DFT results

HSE06-D3//r2SCAN+rVV10 run on AlMe2Cl adsorbed on GaN(0001), with H on three in four of the top Ga atoms, non-dissociative adsorption, θ = 0.95 nm⁻² (remark: not checked against measurements; the slab has an unscreened polarization field; counts from the monomer, though the vapour can be largely dimers; a bond of the surface opens) finished: E_ads (negative for stable adsorption) = -2.08 eV
HSE06-D3//r2SCAN+rVV10 run on aniline adsorbed on Si(110), with one H on each top Si atom, coverage 0.80 per nm², intact (remark: not checked against measurements) finished: E_ads (negative for stable adsorption) = -0.57 eV
ωB97M-V//r2SCAN+rVV10 run on HI adsorbed on fluorinated monoclinic HfO2(-111), with 18.3 F per nm², coverage 0.76 per nm², intact (remark: not checked against measurements; the surface is metastable, as it has a lower form; a bond of the surface opens) finished: E_ads (negative for stable adsorption) = -0.39 eV
HSE06-D3//r2SCAN+rVV10 run on SiH2I2 adsorbed on hydroxylated hexagonal La2O3(0001), with 10.0 OH per nm², coverage 0.83 per nm², intact (remark: not checked against measurements; partly dissociated, with a bond stretched by over 18%; distant slab atoms move, so it may depend on the cell's size; one of several forms of this termination; the surface is metastable, as it has a lower form; at best metastable, as a reacted form is lower in r2SCAN+rVV10; a bond of the surface opens) finished: E_ads (negative for stable adsorption) = -1.78 eV